Simulation summary

At the r²SCAN+rVV10 level, HfCp(NMe2)3 adsorbed on bare Ti(0001) (coverage 0.84 × 10¹⁴ cm⁻², molecular state) (remark: the slab's magnetism is unchecked; the slab's magnetism is probably much exaggerated; at best metastable, as a reacted form is lower in r2SCAN+rVV10) shows a deformation energy of the surface of 0.54 eV, a deformation energy of the adsorbate of 4.29 eV, an interaction energy of the deformed adsorbate and surface of -7.95 eV and a nonlocal dispersion term of the adsorption energy of -0.92 eV.
According to r²SCAN+rVV10, the ligand transfer F* + AlCl(CH3)2 → CH3* + AlFCl(CH3), which hands CH3 to a top Zr atom (originally bonded to 6 F) on β-ZrF₄ (100) surface (1.54 nm^2 surface supercell) has a Bader charge of the reacting Zr atom at the transition state of 2.77 e, a Bader charge of the reacting F atom at the transition state of -0.86 e, a Bader charge of the reacting Al atom at the transition state of 2.45 e and a Bader charge of the reacting C atom at the transition state of -0.55 e.
At the RPBE//r²SCAN+rVV10 level, the etch step (*N)2(*NH)SiF + HF(g) → (*N)(*NH)SiF2 + *NH (HF breaking the Si-N back bond (to *N)) on (0001) face of beta-Si₃N₄ carrying 6.0 OH and 6.0 NH groups per square nanometer (supercell cross-section 1.50 nm²) (remark: not checked against measurements; the surface is metastable, as it has a lower form) shows an adsorption energy before reaction (negative if bound) of -0.21 eV, a reaction energy (from the separated reactants to the product) of 0.93 eV and a reaction energy (from the separated reactants to the product, at the best site found) of 0.12 eV.
At the r2SCAN level, an O atom (bonded to 2 Ga and 1 Zn; 3.26 Å from the defect) at interstitial H (charge +1; as a hydroxyl; nearest metals Ga at 2.3 Å, Ga at 2.5 Å, Zn at 2.7 Å, Ga at 3.3 Å and In at 3.3 Å) in amorphous In-Ga-Zn oxide (In:Ga:Zn = 2:1:2) (remark: such values missed their lab check; a learned potential made the glass; includes a lasting rearrangement of the glass; the sign means little, as η is near 1) shows a quadrupole coupling C_Q of ¹⁷O of 4.34 MHz and a field-gradient asymmetry η of 0.97.
At the B3LYP-D4/C-PCM level, the first transition state in the aqueous cleavage of the Ti-O bond of Ti(OH)2F-OTi(OH)3 (a cluster model of TiO2) by H2O2 (keeping its O-O bond) (3 further explicit waters, etchant at 1 mol/L, a path on which the metal first binds the new group; at this point: Ti-O forms) shows a Ti-O distance (bond to the leaving group) of 1.779 Å, a magnitude of the imaginary frequency of 62 cm-1, a Ti-O distance (forming bond) of 3.112 Å and an angle between the forming bond and the bond to the leaving group of 76 degrees.
According to HSE06+rVV10 on r²SCAN+rVV10 geometries, one Ru adatom on unsupported graphene with a tri-vacancy (remark: not checked against measurements; leaving the opening costs more) has a barrier to pass through the sheet from where it lands of 0.08 eV.
At the r²SCAN-D4/SMD//B3LYP-D4 with no outer waters level, the aqueous conversion of [TiOCl3(H2O)2]⁻ (distorted octahedral, singlet) to [TiOCl3]⁻ (tetrahedral, singlet) (atom balance closed with H2O(liq)) (remark: not checked against measurements) shows a standard Gibbs energy change at 25 °C of 2.1 kJ/mol.
According to HSEsol, Be_Si in quartz (SiO₂) (space group P3₂21) (most stable configuration of each charge state) (remark: the spin is unsure; not checked against measurements) has a transition level above valence band (0/-1) of 2.38 eV.
According to TASK on r²SCAN geometries, 4H-SiC (P63mc) with a substitutional B concentration of 1.0×10²¹/cm³ (2.08% of Si lattice sites) (neutral dopant in a periodic supercell, hexagonal site with 4 C neighbors, undoped r2SCAN lattice parameters, 3m site symmetry, without SOC) (remark: not checked against measurements; another form is close in energy, and other methods may prefer it) has a Fermi level below the valence band edge of 0.162 eV and a Fermi level below the conduction band edge of 3.085 eV.
At the detailed balance with unit sticking on optB88-vdW//rev-vdW-DF2 level, Al(CH3CH(CH2)CH3)2Cl adsorbed on Al/Co-terminated CoAl(110) (remark: the same calculation in rev-vdW-DF2 missed its lab check on binding energies; some starts fell apart, so it may be short-lived) shows a log10 of the desorption rate constant in s⁻¹ (200 °C) of -3.8, a log10 of the desorption rate constant in s⁻¹ (300 °C) of 0.1 and a log10 of the desorption rate constant in s⁻¹ (400 °C) of 2.9.
At the RPBE//rev-vdW-DF2 level, CH₂CH surface species on a CoSi₂(111) slab with silicon termination (remark: the same calculation in rev-vdW-DF2 missed its lab check) shows a formation energy (against CH4(g) and H2(g)) of 2.45 eV.
According to LC-ωPBE-D3(BJ)/SMD//B3LYP-D4, aqueous Si-N scission with F⁻ as the etching species (Si(OH)₃-N(CH₃)₂ cluster for SiCN) (microsolvated by 3 extra waters, 1 mol/L etchant, associative route) (remark: this method missed its lab check) has a Gibbs energy of the reactant complex relative to the separated reactants (25 °C) of 22.1 kJ/mol, a Gibbs energy of the first transition state relative to the separated reactants (Si-F forms, 25 °C) of 55.4 kJ/mol, a Gibbs energy of the intermediate relative to the separated reactants (adduct, 25 °C) of 8.1 kJ/mol, a Gibbs energy of the second transition state relative to the separated reactants (Si-N breaks, 25 °C) of 13.7 kJ/mol and a Gibbs energy of the product complex relative to the separated reactants (25 °C) of -10.0 kJ/mol.